* silver thiophosphate (space group P-43m), (111) in-plane biaxial strain of +1.5%: DFT (LDA) (remark: without LO-TO splitting) maximum zone-center phonon frequency (no LO-TO splitting) 459 cm⁻¹
* NaBC (space group P63/mmc): hybrid DFT (HSE06) formation energy per atom -0.06 eV/atom
* Ba2PdAuP2 (space group P-6m2): hybrid DFT (HSE06) c44 30.39 GPa, Poisson's ratio (Hill) 0.294, longitudinal wave velocity of the polycrystalline aggregate 3.945 km/s, polycrystalline transverse sound velocity 2.132 km/s, Debye temperature from elastic constants 242.3 K
* Ta2NbGe6 (space group C222): DFT (r2SCAN) bulk resistivity at room temperature 49.8 micro-ohm cm
* NiSn4 (space group I4/mmm), -2.4% biaxial strain in the (001) plane: DFT (r2SCAN) out-of-plane strain normal to (001) 0.944 %
* LaBiFe2O6 (space group R32): hybrid DFT (HSE06) ω_max(Γ) of the simulation cell 703.9 cm⁻¹, maximum local spin moment 4.184 μ_B
* CSi5 (space group P3m1): DFT (PBEsol) mass density 2.545 g/cm³, average nearest-neighbor distance 2.125 Å, length of lattice vector a 3.572 Å, unit-cell parameter c 9.001 Å, ⟨d_NN⟩ (C site, 4-fold coordination) 2.076 Å
* Pd3Ir3GeSi2 (space group P-6): DFT (PBEsol) (remark: without LO-TO splitting) maximum zone-center phonon frequency (no LO-TO splitting) 396 cm⁻¹
* La4Se3O4 (space group Amm2), -2.4% biaxial strain in the (010) plane: DFT (r2SCAN) longest O bond length in the first coordination shell 2.448 Å, out-of-plane strain normal to (010) 1.574 %
* NbIr2 (space group I4/mmm): HSEsol calculated VBM–CBM gap 0.00 eV
* Sc6Al2BO (space group Fm-3m): SCAN electronic density of states near the Fermi level (within about 0.2 eV) 0.334 states/eV per atom
* Al2In2NPAs2 (space group Amm2): DFT (r2SCAN) excess enthalpy over a mechanical mixture of Amm2 Al4NPAs2 and Amm2 In4NPAs2 -13.47 meV per atom
* LuSbO4 (space group I41/a): vdW-DF2 formation energy per atom -2.56 eV/atom
* FeRhNi4 (space group Amm2): DFT (PBEsol) mean atomic volume 11.2 Å³ per atom
* CaCoPtO6 (space group P312), at the lattice parameters of CaIrPtO6: r2SCAN+rVV10 calculated VBM–CBM gap 0.00 eV
* Cd3Zn3S5Se (space group P3m1): PET-OMAD-S (machine-learned potential) c44 19.52 GPa, Poisson's ratio (Hill) 0.341, longitudinal wave velocity of the polycrystalline aggregate 4.452 km/s, polycrystalline transverse sound velocity 2.185 km/s, Debye temperature from elastic constants 259.0 K